Within r²SCAN+rVV10, normal Si-O bond near the interface of a-Y<sub>2</sub>O<sub>3</sub> on a-SiO<sub>2</sub> (0.7 Å into the amorphous SiO2 from interface 1, total charge 0, reaction: Si-O + H2 → Si-H + H-O) (remark: one path at one site in one model; may include a change elsewhere in the stack; not checked against measurements) is found to have an energy of the initial state with respect to the neutral site plus free H<sub>2</sub> of 0.28 eV, a transition-state energy, E<sub>TS</sub>, with the bare neutral site and H<sub>2</sub> in the gas phase as the energy zero of 1.59 eV and an energy of the final state with respect to the neutral site plus free H<sub>2</sub> of 0.20 eV.
a missing O atom near the interface of La-doped HfO<sub>2</sub>/SiO<sub>2</sub> on an Si(001) substrate (1.8 Å into the amorphous HfO2 from interface 2, the first interface of SiO2 with HfO2, total charge 0, reaction: among the atoms of the O vacancy + H2, a step that breaks La-H, Hf-H and Hf-H and forms La-H, Hf-H and Hf-H) was studied in HISS (remark: one path at one site in one model; not checked against measurements), where its energy of the initial state with respect to the neutral site plus free H<sub>2</sub> equals -1.74 eV and its energy of the final state with respect to the neutral site plus free H<sub>2</sub> equals -1.74 eV.
Within r²SCAN+rVV10, an O vacancy in the near-interface region of amorphous SiO<sub>2</sub> on a single MoS<sub>2</sub> layer (8.0 Å into the amorphous SiO2 from interface 1, total charge 0, reaction: Si-Si + H2 → Si-H + H-Si) (remark: one path at one site in one model; may include a change elsewhere in the stack; not checked against measurements) is found to have an energy of the initial state with respect to the neutral site plus free H<sub>2</sub> of 0.13 eV, a transition-state energy, E<sub>TS</sub>, with the bare neutral site and H<sub>2</sub> in the gas phase as the energy zero of 2.24 eV and an energy of the final state with respect to the neutral site plus free H<sub>2</sub> of -0.79 eV.
an O vacancy near the interface of SiO<sub>2</sub> on relaxed Si<sub>0.25</sub>Ge<sub>0.75</sub>(001) (5.4 Å into the amorphous SiO2 from interface 1, total charge 0, reaction: Si-Si + H2 → Si-H + H-Si) was studied in HISS (remark: one path at one site in one model; not checked against measurements), where its energy of the initial state with respect to the neutral site plus free H<sub>2</sub> equals 0.17 eV, its transition-state energy, E<sub>TS</sub>, with the bare neutral site and H<sub>2</sub> in the gas phase as the energy zero equals 2.51 eV and its energy of the final state with respect to the neutral site plus free H<sub>2</sub> equals -1.07 eV.
an O vacancy near the interface of amorphous HfO2 on amorphous SiO2 (model 2) (0.6 Å into the amorphous SiO2 from interface 1, total charge 0, reaction: the O vacancy + H2 → 2 H on its cations) was studied in RPBE (remark: one path at one site in one model; the bonds that change differ from those named; not checked against measurements), where its energy of the initial state with respect to the neutral site plus free H<sub>2</sub> equals 0.71 eV, its transition-state energy, E<sub>TS</sub>, with the bare neutral site and H<sub>2</sub> in the gas phase as the energy zero equals 2.77 eV and its energy of the final state with respect to the neutral site plus free H<sub>2</sub> equals 0.47 eV.
Within HSE06, a near-interface O vacancy at Al<sub>2</sub>O<sub>3</sub> on cation-terminated In<sub>0.5</sub>Ga<sub>0.5</sub>As(001) (2.0 Å into the amorphous Al2O3 from interface 1, the upper cation-terminated (001) face of In0.5Ga0.5As against Al2O3, total charge 0, reaction: the O vacancy + H2 → 2 H on its cations) (remark: one path at one site in one model; not checked against measurements) is found to have an energy of the initial state with respect to the neutral site plus free H<sub>2</sub> of 0.07 eV, a transition-state energy, E<sub>TS</sub>, with the bare neutral site and H<sub>2</sub> in the gas phase as the energy zero of 0.76 eV and an energy of the final state with respect to the neutral site plus free H<sub>2</sub> of -1.04 eV.
V_O near the orthorhombic Hf<sub>0.5</sub>Zr<sub>0.5</sub>O<sub>2</sub>(100)/amorphous Al<sub>2</sub>O<sub>3</sub> interface (1.3 Å into the amorphous Al2O3 from interface 1, total charge 0, reaction: the O vacancy + H2 → 2 H on its cations) was studied in HISS (remark: one path at one site in one model; the reactants have a lower arrangement; not checked against measurements), where its energy of the initial state with respect to the neutral site plus free H<sub>2</sub> equals 1.53 eV.
Within HISS, an O vacancy near the interface of SiO<sub>2</sub> deposited on the polar faces of GaN (5.5 Å into the amorphous SiO2 from interface 2, the N face, (000-1), of GaN against SiO2, total charge 0, reaction: Si-Si + H2 → Si-H + H-Si) (remark: one path at one site in one model; may include a change elsewhere in the stack; not checked against measurements) is found to have an energy of the initial state with respect to the neutral site plus free H<sub>2</sub> of -0.03 eV, a transition-state energy, E<sub>TS</sub>, with the bare neutral site and H<sub>2</sub> in the gas phase as the energy zero of 2.13 eV and an energy of the final state with respect to the neutral site plus free H<sub>2</sub> of -1.46 eV.
a near-interface Si-O bond (regular, non-defective) in SiO<sub>2</sub> on polar-face 4H-SiC, structural model 4 (1.4 Å into the amorphous SiO2 from interface 1, the Si face, (0001), of 4H-SiC against SiO2, total charge 0, reaction: Si-O + H2 → Si-H + H-O) was studied in r²SCAN+rVV10 (remark: one path at one site in one model; not checked against measurements), where its energy of the initial state with respect to the neutral site plus free H<sub>2</sub> equals -0.11 eV, its transition-state energy, E<sub>TS</sub>, with the bare neutral site and H<sub>2</sub> in the gas phase as the energy zero equals 2.20 eV and its energy of the final state with respect to the neutral site plus free H<sub>2</sub> equals 1.30 eV.